Compound, Theory, Remark, Γ_hop per path in the second easiest direction at 25 °C [s⁻¹], Γ_hop per path in the second easiest direction at 100 °C [s⁻¹], Γ_hop per path in the second easiest direction at 250 °C [s⁻¹], Γ_hop per path in the second easiest direction at 400 °C [s⁻¹]
single Y atom adsorbed on W(100), transition-state theory on r2SCAN+rVV10, this method missed its lab check on barriers; the program warned about an electronic state; the slab's magnetism may be an artefact, 4.7e-06, 0.018, 210, 38000
"Ge/InP(110) (single adatom, bare surface)", transition-state theory on PBEsol with r2SCAN+rVV10's prefactor, "the same calculation in r2SCAN+rVV10 missed its lab check on barriers; the prefactor is assumed, and may be tenfold off", 4.0, 970, 510000, 1.6e+07